Calculated properties

FeSrB (P4/nmm), (100)-oriented surface, 5.5 Å thick layer / PBEsol / DOS within ~0.2 eV of E_F: 0.931 states/eV per atom / spin polarisation near the Fermi level: -33.88 % / largest local spin magnetic moment μ_spin: 0.935 Bohr magnetons
Sn5Te7 (P-3m1), point defect Br_Te (site 1 of 4), 1 of 21 replaced / LDA / DOS within ~0.4 eV of E_F: 0.494 states/eV per atom